Computed values

the reaction Ru(Me-amd)2(CO)2* → Ru(Me-amd)(CO)2* + Me-amd* on Al/Ru-terminated RuAl(110), Me-amd: N,N'-dimethylacetamidinate
functional: rev-vdW-DF2
Ru-N bond length in the transition state (breaking bond): 2.73 Å
magnitude of the TS imaginary frequency with the slab atoms held fixed: 57 cm⁻¹
net Bader charge of the adsorbate at the transition state: -1.04 e
ZPE correction to E_a,fwd: 0.04 eV

monoclinic HfO2(-111) hydroxylated with 2.3 nm⁻² terminal OH and 2.3 nm⁻² bridging OH, recoil ejection of OH from the surface, kick along the outward normal to the group OH as a whole, which has 2 O-Hf bonds to the surface and whose O lies 1.22 Å below the highest atom, 1.31 nm² cell at 0 K, one trajectory after a recoil of 8.009 eV
functional: r2SCAN molecular dynamics
potential energy change at 5.77 fs: 1.19 eV
potential energy change at 12.19 fs: 2.93 eV
potential energy change at 19.66 fs: 4.29 eV
potential energy change at 28.43 fs: 5.31 eV
potential energy change at 38.65 fs: 5.83 eV
potential energy change at 50.05 fs: 6.08 eV

gas-phase reaction Si(OCH3)3(CH2CH2CH3) + Si(OH)(OSiH3)3 → Si(OH)(OCH3)2(CH2CH2CH3) + Si(OCH3)(OSiH3)3, second reactant: a molecular model of a lone silanol; surface modeled: silica
functional: r2SCAN-D4//ωB97X-D3(BJ)
remark: not checked against measurements; one step's saddle wasn't found in DFT
enthalpy of the singlet transition state for step 1 of 2 relative to the separated reactants at 298 K: 53.9 kJ mol⁻¹

HfZrO4 (P21), Rh on Hf's site, an ordered alloy
functional: hybrid DFT (HSE06)
q_max (stable charge states): 2 e
lowest thermodynamically stable charge state: -5 e

amorphous SiO2 with 4.1 OH per nm², band of the skeletal bend at N bonded to two C and Hf (mixed with the skeletal bend at Hf bonded to N and three O; one mode per cell) at the reacting site after the step (O)2Hf(NEtMe)2* + H2O → (O)2Hf(NEtMe)(OH)* + HNEtMe (earlier: Hf(NEtMe)4 binds at O-H and loses NEtMe as HNEtMe, then the grafted group loses NEtMe as HNEtMe to another O-H), 1.5 nm² cell
functional: rev-vdW-DF2
remark: such values missed their lab check in r2SCAN+rVV10; one small patch, and a learned potential made the glass; the product may have lower forms
harmonic frequency: 432 cm⁻¹

gaseous MoOCl(NEtMe), name: chloro(ethylmethylamido)oxomolybdenum
functional: CCSD(T)//ωB97X-D3(BJ)
remark: not checked against measurements; a ground state's spin is unsure
vertical ionization energy: 7.68 eV
IP_ad: 7.21 eV
vertical electron affinity: 1.18 eV
EA_adiab: 1.37 eV

aluminum nitride, (Mg_Al + Zr_Al) complex, charge -1, spin 1/2, about Cs symmetry, nucleus: Mg with 4 N at 2.00 to 2.07 Å, part of the defect, 2.94 Å from the atom with the most spin
functional: DD-PBE0 on HSE06 geometries
²⁵Mg quadrupolar coupling constant C_Q: 7.47 MHz
∫(ρ↑ − ρ↓) dV over the atom's Voronoi cell: 0.020 electrons

reaction SiH2I2* → SiHI2* + H* on Si-terminated Mo3Si(110) precovered with 3.7 PF3 per nm², 1.35 nm² cell
functional: rev-vdW-DF2
remark: this method missed its lab check on clean surfaces' barriers; the layer rearranges into a higher form than its reference, and a lower one may exist; the saddle is mainly another motion than the bond's breaking
forward activation barrier from the adsorbed reactant: 0.00 eV
E_a,app (from the gas-phase reactant): -0.97 eV
E_TS(covered) − E_TS(clean), both relative to the gas phase: 0.80 eV

amorphous In-Zn oxide (In:Zn = 2:1), O atom (neighbours Zn at 1.98 Å (which has 4 O), Zn at 2.00 Å (4 O), Zn at 2.16 Å (4 O), In at 2.20 Å (5 O); 1.61 Å from the defect) at an O vacancy (charge +2; the missing O was bonded to 1 In and 3 Zn; nearest metals Zn at 1.8 Å, Zn at 2.0 Å, In at 2.7 Å, Zn at 2.7 Å and In at 3.3 Å)
functional: HSE06 ΔSCF on r2SCAN geometries
remark: not checked against measurements; a learned potential made the glass; without the cell's charged background, about 0.2 eV higher per unit of positive charge
O 1s core-level shift (CLS) from the mean O binding energy in the pristine film: 0.75 eV

rutile germanium dioxide (P42/mnm, #136), (Al_Ge + Ga_Ge) complex, charge 0, spin 1, about Cs symmetry, nucleus: Ga with 6 O at 1.87 to 2.06 Å, part of the defect, 2.06 Å from the atom with the most spin
functional: PBEsol on HSE06 geometries
remark: not a gapped ground state in this method; the isotropic part lacks core polarization
⁶⁹Ga isotropic hyperfine coupling: -31.3 MHz
dipolar hyperfine coupling T(⁶⁹Ga) (A∥ = A_iso + 2T): -0.46 MHz

Ti2AlN (P63/mmc), Cr migration by the vacancy mechanism, on Al's site, paired with a vacancy of Al
functional: DFT (r2SCAN)
remark: this method missed its lab check
activation energy for diffusion with a frozen-in vacancy concentration: 0.86 eV

monoclinic ZrO2, space group P21/c, with Si on 3.12% and Sn on 3.12% of cation sites, stress-free, one quasi-random Zr30SiSnO64 cell
functional: r2SCAN+rVV10
remark: not checked against measurements
average high-frequency dielectric constant ε_∞: 4.79

vacancy-compensated Sr-doped Pca2₁ Hf0.5Zr0.5O2, Sr on 3.12% of cation sites and vacancies on 1.56% of O sites, clamped to the polar phase's (001) plane at -3% biaxial strain, in its own lowest orientation, one quasi-random Zr16Hf15SrO63 cell
functional: HSE06 on r2SCAN+rVV10 geometries
remark: not checked against measurements
calculated band gap (counting any defect levels): 5.29 eV

1L-WS2, one impact of a neutral 25 eV Ar atom, incident along the normal, aimed at a point 0.1 Å from the highest W atom, on a line that passes 1.77 Å from S at the top and 1.80 Å from S at the top, slab at 0 K, depths below the host's highest atom, negative above it
functional: r2SCAN molecular dynamics
remark: one trajectory, not a mean
projectile KE after 1.2 fs: 25.02 eV
projectile KE after 7.1 fs: 24.84 eV
projectile KE after 13.1 fs: 23.63 eV
projectile KE after 19.4 fs: 18.86 eV
projectile KE after 27.1 fs: 9.03 eV
projectile KE after 38.6 fs: 0.24 eV

amorphous mixed oxide of indium, gallium and zinc in the atomic proportions 1:1:2, O atom (bonded to 4 Zn; 3.32 Å from the defect) at interstitial H (charge -1; as a hydroxyl; nearest metals Zn at 2.5 Å, Ga at 2.5 Å, Zn at 2.6 Å, Ga at 2.7 Å and Zn at 2.8 Å)
functional: HSE06 on r2SCAN geometries
remark: such values missed their lab check; a learned potential made the glass; metals trap two of the electrons, and in HSE06 such forms are almost never as stable as charge +1; includes a lasting rearrangement of the glass
¹⁷O QCC (C_Q): 3.14 MHz

monoclinic zirconia, (Ga_Zr + V_O) complex, charge 0, spin 1/2, on the O site with 3 Zr at a mean 2.09 Å, about C1 symmetry, nucleus: Zr with 6 O at 2.04 to 2.28 Å, 3.48 Å from the atom with the most spin
functional: PBEsol on HSE06 geometries
remark: hardly checked against measurements for such a metal; this charge is never the stable one; the orbital term is left out, and may be large; the isotropic part lacks core polarization
anisotropic component (A∥ − A_iso)/2 of the ⁹¹Zr hyperfine tensor: -9.25 MHz

added Nb atom in a-Ru37Ta37N26, relaxed from the largest voids, mean over sites
functional: PBEsol on r2SCAN geometries
remark: not checked against measurements; a learned potential made the glass
insertion energy relative to bulk Nb: -0.19 eV

RhAl (Pm-3m), dissolved Co, rich limits set by the pure elements or spontaneous vacancies, ignoring other compounds
functional: RPBE on r2SCAN geometries
remark: the same calculation in r2SCAN missed its lab check
Rh-rich equilibrium activation enthalpy of diffusion via V_Al, with its most stable site as the zero of energy: 2.38 eV
Q (V_Al mechanism, equilibrium, Al-rich, from the most stable site): 6.41 eV

[Ru(C2H7NO)2(H2O)2]²⁺ complex in water, octahedral, singlet, ligand bound by 2 alcohol OH and 2 amine N, protonated at coordinated alcohol O ×2; ligand, in any protonation state: ethanolamine
functional: B3LYP-D4/C-PCM with no outer waters
O-H bond distance (most positive H): 0.971 Å
zero-point energy correction: 670.9 kJ mol⁻¹
coordination number of the Ru center: 6

CF2 adsorbed on GaN(0001), with H on three in four of the top Ga atoms, coverage 0.95 per nm², intact
functional: r2SCAN+rVV10
remark: the slab has an unscreened polarization field; at best metastable, as a reacted form is lower in r2SCAN+rVV10
surface distortion energy: 0.25 eV
adsorbate distortion energy: 0.09 eV
adsorbate-surface interaction energy relative to the deformed fragments: -1.64 eV
E_ads,nl (nonlocal dispersion part of the adsorption energy): -0.20 eV
change in zero-point vibrational energy on adsorption: 0.08 eV
highest adsorbate harmonic frequency: 1330 cm⁻¹

amorphous Ga-Zn-O with Ga:Zn = 2:1, O atom (bonded to 1 Ga and 3 Zn; 2.39 Å from the defect) at an O vacancy holding two H (charge 0; as two H on metals; the missing O was bonded to 2 Ga and 1 Zn; nearest metals Ga at 1.7 Å, Ga at 1.9 Å, Zn at 2.0 Å, Zn at 3.0 Å and Ga at 3.1 Å)
functional: DFT (r2SCAN)
remark: such values missed their lab check; a learned potential made the glass
¹⁷O QCC (C_Q): 2.25 MHz
quadrupolar asymmetry: 0.61

cobalt (P63/mmc, #194), under a constant hydrostatic pressure of 8 GPa, in shear on (0001) along [1-100], other stresses relaxed, stress and strain counted from the hydrostatic state
functional: DFT (PBEsol)
bond length d of the most stretched Co–Co pair at a shear strain of 0%: 2.415 Å
bond length d of the most stretched Co–Co pair at a shear strain of 1.4%: 2.432 Å
bond length d of the most stretched Co–Co pair at a shear strain of 3.5%: 2.460 Å
bond length d of the most stretched Co–Co pair at a shear strain of 7%: 2.524 Å
bond length d of the most stretched Co–Co pair at a shear strain of 8.8%: 2.569 Å
bond length d of the most stretched Co–Co pair at a shear strain of 9.6%: 2.594 Å

amorphous In-Ga-O with In:Ga = 1:5, O atom (bonded to 1 In and 3 Ga; to 2 In and 1 Ga without the defect; 3.77 Å from the defect) at an O vacancy (charge +2; the missing O was bonded to 3 Ga; nearest metals Ga at 1.8 Å, Ga at 1.9 Å, Ga at 3.3 Å, Ga at 3.5 Å and Ga at 3.6 Å)
functional: LAK on r2SCAN geometries
remark: such values missed their lab check; a learned potential made the glass; includes a lasting rearrangement of the glass
¹⁷O QCC (C_Q): -3.35 MHz

gas-phase dissociative electron attachment e⁻ + AsCl2(OiPr) → AsCl2⁻ + OiPr
functional: r2SCAN-D4//ωB97X-D3(BJ)
remark: not checked against measurements; a ground state's spin is unsure
reaction threshold energy from thermochemistry at 0 K: 1.46 eV